DFT results

- CuIn$_2$(010) slab (space group C2/m), 8.9 Å film: DFT (PBE) surface energy σ 0.42 J/m²
- Ge5Si3 (space group Cm), neutral Ge vacancy (site 1 of 5), 32-atom cell, Si-rich: PET-MAD-S 1.6 (machine-learned potential) ΔE$_f$ 3.08 eV
- ordered Mg$_{0.5}$Zn$_{0.5}$O(11-20) slab (space group R3m), 8.2 Å film: PET-OMAD-S (machine-learned potential) surface energy σ 1.24 J/m²
- Cd2SSe (space group Pmn21), (100) surface, 8.3 Å film: PET-MAD-S 1.6 (machine-learned potential) surface energy σ 0.35 J/m²
- Sb2S3, sheet: r2SCAN meta-GGA (remark: doubtful: it includes the strain energy of another functional's geometry) formation energy from the elements -0.26 eV atom⁻¹
- AlCl3, Se substituting for Cl in a sheet, under +1% of biaxial strain in its plane, 16.7% Se: DFT (PBEsol) (remark: doubtful) E$_{vac}$ − E$_{VBM}$ 6.83 eV
- KCuH$_3$ (space group I4/mcm), Y$_\text{K}$, 1 in 8: r2SCAN meta-GGA (remark: doubtful) c-axis lattice parameter 7.006 angstrom, per-atom volume change ΔV/V$_0$ -3.592 %
- AgAl(100) slab (space group P2/m), 8.6 Å film: DFT (PBE) mean distance to the closest neighbouring atom 2.678 angstrom, vertical distance between the film's topmost and bottommost nuclei 6.987 angstrom, shortest interatomic distance 2.636 angstrom